{"formula": "elemental ruthenium", "case": "(101̄0) surface slab, thickness t ≈ 12 Å", "xc": "PBE", "DOS within ~0.2 eV of EF [states/eV per atom]": 1.218}
{"formula": "Bi₂OS₂", "sg": "P4/nmm, #129", "case": "2D slab, 1 layer thick", "xc": "PBE+D3(BJ)", "cleavage energy [J m⁻²]": 0.71}
{"formula": "Ge₃Si₅", "sg": "R3m, #160", "case": "Sb incorporated on the Si sublattice (site 2 of 5), 1/20 substitution", "xc": "PBEsol", "substitution energy E_sub [eV]": 0.89}
{"formula": "silver chromium diselenide", "sg": "R3m, #160", "case": "(112̄0) surface plane, 3.8 Å thick film", "xc": "PBEsol", "remark": "doubtful: it includes the strain energy of another functional's geometry", "surface formation energy [J m⁻²]": 0.48}
{"formula": "NaLiSiH₆", "sg": "F4̄3m, #216", "xc": "PBE", "computed Eg (direct) [eV]": 1.905}
{"formula": "half-Heusler HfPtGe", "case": "(110) surface plane, 6.5 Å thick film", "xc": "PBEsol", "mean nearest-neighbour distance [Å]": 2.581, "separation of the film's two opposite outermost atomic planes [Å]": 4.442, "closest atom–atom distance [Å]": 2.528}
{"formula": "La3ScO6", "sg": "R3", "xc": "PBE", "electron band mass [m_0]": 0.79}
{"formula": "ReMoW₂S₈", "case": "2D slab", "xc": "revPBE", "work function Φ [eV]": 3.99}
{"formula": "VReSe₃S", "case": "2D slab", "xc": "LDA", "computed energy gap [eV]": 1.01}
{"formula": "Mn₂AlAs", "sg": "P2₁, #4", "case": "Si incorporated on the Al sublattice, dopant: Si, 12.5%", "xc": "PBE", "lattice constant a [Å]": 4.707, "unit-cell parameter b [Å]": 4.716, "unit cell dimension c [Å]": 4.788, "average bond length at the dopant site (13 nearest neighbors) [Å]": 2.699, "volume change per atom [%]": -0.814}
{"formula": "Sr₃ZrHf₂O₉", "sg": "Cmmm, #65", "xc": "PBEsol", "formation energy [eV per atom]": -3.44}
{"formula": "Sn₃Si₃N₈", "sg": "Pm, #6", "case": "Ge incorporated on the Si sublattice (site 2 of 3), 1/6 substitution", "xc": "r2SCAN", "lattice constant a [Å]": 8.240, "unit-cell parameter b [Å]": 3.161, "unit cell dimension c [Å]": 8.323, "average bond length at the dopant site (4 nearest neighbors) [Å]": 1.889, "volume change per atom [%]": 1.686}
{"formula": "Li₂CdZnP₂", "sg": "R3m, #160", "case": "(112̄0) surface plane, 8.4 Å thick film", "xc": "PBE", "surface formation energy [J m⁻²]": 0.53}
{"formula": "Hf₂SiAs₃", "sg": "P4̄m2, #115", "case": "P incorporated on the As sublattice (8-fold site), 1/12 substitution", "xc": "r2SCAN", "lattice constant a [Å]": 3.627, "unit cell dimension c [Å]": 8.158, "average bond length at the dopant site (8 nearest neighbors) [Å]": 2.659, "volume change per atom [%]": -0.976}
{"formula": "YCuCoP2", "sg": "I-4m2", "case": "(100) surface, 7.7 Å film", "xc": "PBEsol", "DOS within ~0.2 eV of EF [states/eV per atom]": 0.568}
{"formula": "NiCu₂", "case": "(010) surface slab, ~7 Å thick, outermost Cu replaced by Au", "xc": "PBE", "work function Φ [eV]": 5.12}